DFT results

When Sc3In3GaN7 [R3m] (+1.5% biaxial strain in the (0001) plane) is calculated with PET-OMAD-S (machine-learned potential), the energy difference ΔE with respect to the unstrained lattice is 6.795 meV/atom and the average of the two in-plane principal stresses (tension taken as positive) is 6.121 GPa.

When zinc-blende ZnS (-1% [110] uniaxial strain) is calculated with r²SCAN+D3(BJ), the energy difference ΔE with respect to the unstrained lattice is 0.700 meV/atom and the longitudinal stress in uniaxial tension (+) or compression (−) is -1.018 GPa.

We ran PET-OMat-S (machine-learned potential) on MgAl [R3̄m] ([11̄00] axis strained by -3%, remaining dimensions unchanged) and found that its energy difference ΔE with respect to the unstrained lattice is 5.308 meV/atom and its longitudinal stress in uniaxial tension (+) or compression (−) is -3.053 GPa.

We ran PBE+D3(BJ) on ordered Zn₀.₅Hg₀.₅I₂ [P4̄m2] ([100] axis strained by -2.4%, remaining dimensions unchanged) and found that its energy difference ΔE with respect to the unstrained lattice is 2.674 meV/atom and its longitudinal stress in uniaxial tension (+) or compression (−) is -0.972 GPa.

When Hf₂N₂O [C2/c] ((001) plane strained biaxially by -3%, remaining dimensions unchanged) is calculated with SevenNet-0 (machine-learned potential), the energy difference ΔE with respect to the unstrained lattice is 36.11 meV/atom and the average of the two in-plane principal stresses (tension taken as positive) is -16.26 GPa.

When D019 Ti3Ga [P63/mmc] (-1.5% uniaxial strain along [11-20]) is calculated with DFT (PBEsol), the energy difference ΔE with respect to the unstrained lattice is 1.347 meV/atom and the longitudinal stress in uniaxial tension (+) or compression (−) is -2.084 GPa.

We ran DFT (PBE) on Zn₂Al₅ [C2/m] ((001)-plane biaxial strain: -3%) (remark: doubtful) and found that its energy difference ΔE with respect to the unstrained lattice is 6.347 meV/atom.

We ran DFT (PBEsol) on beta-gallium oxide [C2/m] ([010] axis strained by +3%, remaining dimensions unchanged) and found that its energy difference ΔE with respect to the unstrained lattice is 8.877 meV/atom and its longitudinal stress in uniaxial tension (+) or compression (−) is 9.163 GPa.